Computed values

rev-vdW-DF2 predicts that Zn(C2H5) adsorbed on Mo(110) has a closest Zn(ads)–Mo(surf) contact of 2.75 angstrom, a Zn–C bond length in the adsorbate of 1.98 angstrom, a C–H bond length in the adsorbate of 1.10 angstrom and an intramolecular C–C bond length of the adsorbed species of 1.53 angstrom.